Calculated properties

With HSE06@PBE, we obtain for Ge4SSe3 [Pm] a calculated lowest direct bandgap of 1.296 eV.

With HSE, we obtain for B<sub>2</sub>NP [P-4m2, No. 115] a calculated lowest direct bandgap of 1.285 eV.

With GW (G0W0@PBE), we obtain for zincblende cadmium telluride a calculated lowest direct bandgap of 1.320 eV. Experimentally, it has a band gap of 1.56 eV (0 K).

With HSE, we obtain for platinum diarsenide [Pa-3, No. 205] a calculated lowest direct bandgap of 1.334 eV.